DFT results

| Formula | System | Theory | Remark | Potential energy (relative to the slab at rest and the projectile far away) [eV] |
|---|---|---|---|---|
| bare (111) face of Pt | one impact of a neutral 6.8 eV Xe atom, incidence angle 30° from the surface normal, impact parameters 0.68 and 1.95 Å to two top-layer Pt atoms, slab at 0 K, at peak force on the projectile | DFT (r2SCAN) | not checked against measurements; one trajectory, not a mean | 4.12 |
| bare W(100) | one impact of a neutral 25 eV He atom, incident along the normal, on a line that passes 0.70 Å from W at the top and 1.64 Å from W 1.5 Å below the top, slab at 0 K, at the moment of the greatest force on the projectile | DFT (r2SCAN) | not checked against measurements; one trajectory, not a mean | 15.12 |
| single-layer MoS2 nanosheet | one impact of a neutral 25 eV Ar atom, incident along the normal, on a line that passes 0.98 Å from S at the top and 1.12 Å from Mo 1.6 Å below the top, slab at 0 K, at the moment of the greatest force on the projectile | RPBE on r2SCAN geometries | not checked against measurements; one trajectory, not a mean | 11.36 |
| (2×1)-reconstructed silicon (100) surface with one bromine atom bonded to each dimer atom | one impact of a neutral 25 eV Ar atom, incident along the normal, aimed at a point 0.1 Å from the highest Si atom, on a line that passes 0.77 Å from Br 2.1 Å above the top and 0.10 Å from Si at the top, slab at 0 K, at the moment of the greatest force on the projectile | RPBE on r2SCAN geometries | not checked against measurements; one trajectory, not a mean | 14.67 |
| bare Cu(111) | one impact of a neutral 50 eV Ar atom, incident along the normal, aimed at a point 0.1 Å from the highest Cu atom, on a line that passes 0.10 Å from Cu at the top and 1.36 Å from Cu 2.1 Å below the top, slab at 0 K, at the moment of the greatest force on the projectile | PBEsol on r2SCAN geometries | not checked against measurements; one trajectory, not a mean | 30.93 |
| Cl/Si0.5Ge0.5(100)-(2×1) at a coverage of 1 Cl per dimer atom | one impact of a neutral 25 eV Ar atom, incident along the normal, on a line that passes 0.53 Å from Cl 2.0 Å above the top and 1.22 Å from Ge at the top, slab at 0 K, at the moment of the greatest force on the projectile | DFT (r2SCAN) | not checked against measurements; one trajectory, not a mean | 12.61 |
| pristine monoclinic HfO2(-111) | one impact of a neutral 25 eV Cl atom, incident along the normal, on a line that passes 0.80 Å from O 1.2 Å below the top and 1.59 Å from Hf 1.2 Å below the top, slab at 0 K, at the moment of the greatest force on the projectile | r2SCAN+rVV10 on r2SCAN geometries | not checked against measurements; one trajectory, not a mean | 12.38 |
| graphite (0001) | one impact of a neutral 14 eV Ar atom, incidence angle 45° from the surface normal, impact parameters 1.47 and 0.92 Å to two top-layer C atoms, slab at 0 K, at peak force on the projectile | r2SCAN+rVV10 on r2SCAN geometries | not checked against measurements; one trajectory, not a mean | 4.56 |
| GaN(0001), with three Cl for every four top Ga atoms | one impact of a neutral 25 eV Ne atom, incident along the normal, on a line that passes 1.42 Å from Cl 1.8 Å above the top and 0.16 Å from Ga 0.1 Å below the top, slab at 0 K, at the moment of the greatest force on the projectile | RPBE on r2SCAN geometries | not checked against measurements; one trajectory, not a mean | 11.07 |
| rearranged NH2/NH-functionalized a-Si3N4 surface | one impact of a neutral 25 eV Ar atom, incident along the normal, aimed at a point 0.1 Å from the highest Si atom, on a line that passes 0.60 Å from H 0.7 Å above the top and 0.66 Å from N at the top, slab at 0 K, at the moment of the greatest force on the projectile | r2SCAN+rVV10 on r2SCAN geometries | not checked against measurements; one trajectory, not a mean; a learned potential made the glass | 7.57 |
| a-SiO2 surface at a free OH coverage of 1.4 per nm² | one impact of a neutral 15 eV Ar atom, incident along the normal, aimed at a point 0.1 Å from the middle of the widest gap between the top atoms, on a line that passes 0.78 Å from O 3.4 Å below the top and 1.48 Å from Si 3.7 Å below the top, slab at 0 K, at the moment of the greatest force on the projectile | RPBE on r2SCAN geometries | not checked against measurements; one trajectory, not a mean; a learned potential made the glass | 5.92 |